{"compound": "polar Pca2₁ ZrO2 with cation-site Al and anion-site F fractions of 3.12% and 1.56% respectively", "system": "zero stress, one Zr31AlO63F special quasirandom structure (SQS)", "method": "DFT-LDA", "remark": "not checked against measurements", "calculated band gap (counting any defect levels) [eV]": 3.93}
{"compound": "polar o-HfO2 with 6.25% of the cations replaced by Si", "system": "-3% biaxial strain relative to the polar phase's (001) plane, lowest-energy orientation for this phase, one Hf30Si2O64 SQS cell", "method": "HSE06 on r²SCAN+rVV10 geometries", "remark": "not checked against measurements", "calculated band gap (counting any defect levels) [eV]": 6.01}
{"compound": "5-layer stack of BN in Ab Ca Ab Ca Ac stacking", "system": "stacking sequence read from the bottom up, capital letters denote anions", "method": "rev-vdW-DF2 with spin-orbit coupling", "remark": "not checked against measurements", "calculated band gap [eV]": 4.29}
{"compound": "Hf0.5Zr0.5O2:Gd (Pca2₁, 6.25% cation-site substitution, 1.56% of O sites vacant for charge balance)", "system": "(001) epitaxial film, -2% biaxial strain, alloy modeled by one Hf15Zr15Gd2O63 SQS", "method": "HSE06 on r²SCAN+rVV10 geometries", "remark": "not checked against measurements; 4f levels left out", "calculated band gap (counting any defect levels) [eV]": 4.89}
{"compound": "polar orthorhombic (Pca21) ZrO2 with Ta on 12.5% of the cation sites and N on 6.25% of the anion sites", "system": "stress-free, one quasi-random Zr28Ta4O60N4 cell, lowest unconstrained path found for polarization reversal in 32 formula units", "method": "HSE06 on r²SCAN+rVV10 geometries", "calculated band gap (at the transition state) [eV]": 4.79}
{"compound": "noncentrosymmetric orthorhombic Pca2₁ polymorph of ZrO2", "system": "(001) orientation, -1% biaxial strain, uniform P reversal, SA pathway (O across the cation planes) via Pbcm", "method": "HSE06 on r²SCAN+rVV10 geometries", "calculated band gap (at the transition state) [eV]": 5.55}
{"compound": "layered hexagonal (held flat) AlN with Sc on 50% of the cation sites", "system": "clamped to the wurtzite phase's (0001) plane at +1% biaxial strain, one quasi-random Al24Sc24N48 cell", "method": "HSE06 on r²SCAN+rVV10 geometries", "remark": "this method missed its lab check", "calculated band gap (counting any defect levels) [eV]": 2.07}
{"compound": "Sc-doped monoclinic Hf0.5Zr0.5O2 (P21/c) with Sc on 6.25% of cation sites and charge-compensating vacancies on 1.56% of O sites", "system": "+1% biaxial strain relative to the polar phase's (001) plane, lowest-energy orientation for this phase, one Hf15Zr15Sc2O63 SQS cell", "method": "HSE06 on r²SCAN+rVV10 geometries", "remark": "not checked against measurements", "calculated band gap (counting any defect levels) [eV]": 5.08}